Computed values

Within PET-OMAD-S (machine-learned potential), ScTe in P63mc is found to have a ΔHf of -0.72 eV atom⁻¹.
Within PBE, Mg2PbPt in P63/mmc (remark: doubtful: it includes the strain energy of another functional's geometry) is found to have a ΔHf of -0.37 eV atom⁻¹.
Within EAM (force field), Al3Co in P4/mmm (+1.2% uniaxial strain parallel to [100]) is found to have a volume per atom of 15.3 Å^3/atom.
Within PET-OMat-S (machine-learned potential), ordered AlP0.625As0.25Sb0.125 in R3m is found to have a second-order elastic constant C44 of 36.50 GPa, a Voigt-Reuss-Hill Poisson ratio ν_VRH of 0.262, a Vickers hardness (empirical model) of 6.103 GPa, a longitudinal sound velocity vl (polycrystalline) of 6.510 km s⁻¹, a transverse elastic wave velocity in the polycrystal of 3.695 km s⁻¹ and a Debye temperature from elastic constants of 433.1 K.
Within PBEsol, AlPdZn2 in F-43m is found to have a ΔHf of -0.34 eV atom⁻¹.
O4SiTi in I-4 was studied in rigid-ion Morse (force field), where its minimum optical phonon frequency ω_min at the Γ point (imaginary modes negative) equals 79.97 cm^-1.
Br2PPb2Rb in P-6m2 (+1% equibiaxial strain in (0001)) was studied in r²SCAN, where its volume per atom equals 33.1 Å^3/atom.
Within PBEsol, AsBGaN in R3m is found to have a lattice parameter a of 3.288 Å, a unit-cell edge length c of 16.30 Å, a ρ_calc of 5.533 g cm⁻³ and a mean nearest-neighbor separation of 1.793 Å.
H2Zr in I41/amd was studied in PBE, where its ρ_calc equals 4.222 g cm⁻³, its mean nearest-neighbor separation equals 1.975 Å, its lattice parameter a equals 3.719 Å, its unit-cell edge length c equals 10.61 Å and its average distance from the H site to its 3 nearest neighbors equals 1.979 Å. Experimentally, H2Zr (I4/mmm) has a density of 5.61 g/cm³ (298 K).
Within LDA, AlSn3 in P4/mmm (remark: doubtful: it relaxed to a cell whose proportions differ from the given one's by over 8%) is found to have an average DOS within approximately ±0.2 eV of the Fermi level of 0.509 states/eV per atom and an average vF of 11.54 10⁵ m/s.
An atomically thin sheet of BN was studied in MS2, where its VBM depth below vacuum equals 5.90 eV.
Within r²SCAN, Pb3ZrTi2O9 in Pmm2 (remark: doubtful) is found to have a unit-cell edge length c of 4.321 Å and a minimum distance from O to its nearest neighbors of 1.761 Å.